First-principles data

MACE-MPA-0 (machine-learned potential) gives a neutral Se vacancy in AgInSeO5 in C2/c (32-atom cell, chemical potentials of the pure elements) a formation energy of 7.1 eV.
r²SCAN+D3(BJ) gives PtSeTe in C2/m a density of states within about 0.4 eV of the Fermi level of 0.320 states/eV per atom.
HISS gives CaMg5InGa in C2/c a volume of 24 Å³/atom.
N12 gives Mo4C3 in R3m a density of states within about 0.2 eV of the Fermi level of 0.560 states/eV per atom.
GAM gives neutral antisite Pt on the Hf sublattice in a sheet of HfPtSe2Te2 (36-atom cell, chemical potentials of the pure elements) (remark: doubtful: it includes the strain energy of another functional's geometry) a formation energy of 1.3 eV.
optB86b-vdW predicts that the (110) face of YRhPdZn in F-43m (thickness t = 4.5 Å) has a density of states within about 0.2 eV of the Fermi level of 0.442 states/eV per atom.
DFT (r2SCAN) gives a neutral Sc interstitial in ScPd5S in P4/mmm (28-atom cell) a largest shift of a host atom of 0.114 Å.
hybrid DFT (HSE06) predicts that Bi substituting for As in a sheet of Ni5AsTe2 (1 out of 4) (remark: doubtful: it includes the strain energy of another functional's geometry) has a substitution energy of 0.2 eV.
DFT (r2SCAN) gives the (100) face of In6GaSn2 in C2/m (thickness t = 18.6 Å) a work function of 4.1 eV.
hybrid DFT (HSE06) gives the (001) face of Sc2NO in C2/c (thickness t = 8.9 Å) a density of states within about 0.2 eV of the Fermi level of 0.268 states/eV per atom.
hybrid DFT (HSE06) gives Se substituting for Te (site 3 of 4) in Mg3Cd3S2Te4 in P1 (1 out of 12) (remark: doubtful: it includes the strain energy of another functional's geometry) a substitution energy of -0.5 eV.
When undoped Na2ZnGe2S6 (Cc) is measured, the band gap is 3.25 eV. hybrid DFT (HSE06) gives Li substituting for Na (6-fold site) in Na2ZnGe2S6 in Cc (1 out of 8) a calculated widest gap near the Fermi level of 3.529 eV and a calculated gap between filled and empty levels of 3.529 eV.
DFT (PBEsol) predicts that Hf4Ru5Sn in P4/mmm (remark: without LO-TO splitting) has a highest zone-center phonon frequency of 225 cm-1.
hybrid DFT (HSE06) gives the (100) face of CoPt2 in I4/mmm (thickness t = 4.0 Å) a calculated band gap of 0.0 eV.
DFT (PBEsol) predicts that the (001) face of V2Mo5 in C2/m (thickness t = 20.4 Å) has a calculated band gap of 0.0 eV.
PET-MAD-S 1.6+D3(BJ) (machine-learned potential) predicts that the (11-20) surface of AuCuF6 in R-3 (10.6 Å film) has a surface energy of 0.6 J/m2.
rVV10 predicts that Ta2Ru5Rh in Amm2 has a formation energy of -0.2 eV/atom.
DFT (r2SCAN) predicts that the (100) face of MgSnN2 in Pna2_1 (thickness t = 11.8 Å) has an ionization energy of 4.8 eV.
DFT (PBEsol) gives Co2PtNiAl2 in P4mm a transverse speed of sound in a polycrystal of 3.082 km/s and an elastic Debye temperature of 449.6 K.
DFT (r2SCAN) predicts that the (100) surface of PtAu4Ag4 in I4/mmm (8.5 Å film) has a work function of 4.4 eV.
MACE-MPA-0 (machine-learned potential) gives CrAl2 in I41/amd a shear modulus (Hill average) of 52.65 GPa, a Young's modulus (Hill average) of 131.4 GPa, an elastic constant C11 of 125.0 GPa, an elastic constant C12 of 79.08 GPa, an elastic constant C13 of 65.32 GPa and an elastic constant C33 of 116.7 GPa.
DFT-LDA predicts that Sr2SiO4 in Fddd has a calculated smallest direct gap of 4.075 eV.
vdW-DF-cx gives Ag3Te2 in P2 a density of states within about 0.4 eV of the Fermi level of 0.485 states/eV per atom.
hybrid DFT (HSE06) predicts that CsCaHCl2 in P4/mmm has a bulk modulus of 25 GPa.